Simulation summary

alpha-cristobalite SiO2 (101) surface carrying 4.9 × 10¹⁴ single silanols/cm², band of the antisymmetric C-H stretch of CH2 bonded to two C (mixed with the antisymmetric C-H stretch of CH3 bonded to C; antisymmetric C-H stretch of CH2 bonded to C and Si; one mode per cell) at the reacting site after the step O-H* + Si(nPr)(OMe)3 → O-Si(nPr)(OMe)2* + MeOH, cell covering 1.6 square nanometres by DFT-PBEsol (remark: such values missed their lab check in r2SCAN+rVV10; the product may have lower forms) -> harm. freq. 2987 1/cm
gaseous SiF3(SMe), name: trifluoro(methanethiolato)silane by G0W0@ωB97X-D3(BJ)//ωB97X-D3(BJ) -> ionization energy of occupied level 1, counted from the highest, degenerate levels grouped 10.4 eV, ionization energy of occupied level 2, counted from the highest, degenerate levels grouped 12.3 eV, ionization energy of occupied level 3, counted from the highest, degenerate levels grouped 13.8 eV, ionization energy of occupied level 4, counted from the highest, degenerate levels grouped 15.6 eV, ionization energy of occupied level 5, counted from the highest, degenerate levels grouped 15.8 eV, ionization energy of occupied level 6, counted from the highest, degenerate levels grouped 16.2 eV